Compound, Symmetry, Theory, Remark, Result
ordered Ba₀.₅Sr₀.₅AgTeF, P4mm, r2SCAN with HSE06 band edges, -, Fermi-level limit for hole doping measured upward from the top of the valence band -0.68 eV; n-type doping limit (E_CBM − EF) 1.19 eV
MgHgTe2, I-42d, r2SCAN+rVV10 with HSE06 band edges, -, Fermi-level limit for hole doping measured upward from the top of the valence band 0.14 eV; n-type doping limit (E_CBM − EF) 0.15 eV
ordered CdTe₀.₅Se₀.₂₅S₀.₂₅, I4̄2m, r2SCAN+rVV10 with HSE06 band edges, -, Fermi-level limit for hole doping measured upward from the top of the valence band -0.20 eV; n-type doping limit (E_CBM − EF) -0.70 eV
Ba2BiInS5, Cmc21, r2SCAN+rVV10 with HSE06 band edges, -, Fermi-level limit for hole doping measured upward from the top of the valence band -0.01 eV; n-type doping limit (E_CBM − EF) 0.23 eV
m-lanthanum niobate, -, r2SCAN with HSE06 band edges, -, Fermi-level limit for hole doping measured upward from the top of the valence band 1.16 eV
ZnIn₂Te₃Se, P1, r2SCAN+rVV10 with HSE06 band edges, -, Fermi-level limit for hole doping measured upward from the top of the valence band 0.64 eV; n-type doping limit (E_CBM − EF) 0.25 eV
CaAcAgTe₃, P2₁/m, r2SCAN+rVV10 with HSE06 band edges, -, Fermi-level limit for hole doping measured upward from the top of the valence band 0.41 eV; n-type doping limit (E_CBM − EF) 0.23 eV
Tm₃B₅O₁₂, Pmna, r2SCAN with HSE06 band edges, -, Fermi-level limit for hole doping measured upward from the top of the valence band 1.16 eV; n-type doping limit (E_CBM − EF) 2.05 eV
SrMg₃TiN₄, I4₁/a, r2SCAN with HSE06 band edges, -, Fermi-level limit for hole doping measured upward from the top of the valence band 1.04 eV; n-type doping limit (E_CBM − EF) 0.42 eV
InGa₂Te₃, C2/m, r2SCAN+rVV10 with HSE06 band edges, -, Fermi-level limit for hole doping measured upward from the top of the valence band -0.47 eV; n-type doping limit (E_CBM − EF) 0.02 eV
LaCuSe₂, P2₁/c, r2SCAN with HSE06 band edges, -, Fermi-level limit for hole doping measured upward from the top of the valence band 0.00 eV; n-type doping limit (E_CBM − EF) 0.96 eV
Ba₈Al₁₀O₅(BO₃)₁₂, P1̄, r2SCAN with HSE06 band edges, only lower bounds, Fermi-level limit for hole doping measured upward from the top of the valence band 1.05 eV; n-type doping limit (E_CBM − EF) 0.77 eV